Computed values

Mn2La2O3Te2 [No. 139], (100) biaxial strain, ε = -2.4% | Hartree-Fock | V/N 21.8 Å³ per atom
Au2AgTa3 [No. 12] | HSEsol | polycrystalline transverse sound velocity 2.182 km s⁻¹ | Debye temperature from elastic wave velocities 284.0 K
Zn3Mo [No. 221] | MN15-L | DOS near EF (about ±0.2 eV) 0.219 states/eV per atom | mean carrier speed at the Fermi energy 5.334 10⁵ m/s
Mg3Sr2O5 [No. 71], -0.8% uniaxial strain parallel to [001] | DFT (r2SCAN) | V/N 12.9 Å³ per atom
In3Zn3PtPd2Zr3 [No. 44] | PET-OMAD-S (machine-learned potential) | incompressibility 124 GPa
NiAu2Ba [No. 166] | hybrid DFT (HSE06) | lowest ω_opt(Γ) (< 0 if imaginary) 53.45 cm⁻¹
Y4InGa3Se2 [Pm] | PET-OMAD-S (machine-learned potential) | polycrystalline transverse sound velocity 2.749 km s⁻¹ | Debye temperature from elastic wave velocities 322.3 K
PbGe8Si3 [No. 156] | DFT (PBEsol) (remark: without LO-TO splitting) | ω_max(Γ) 379 cm⁻¹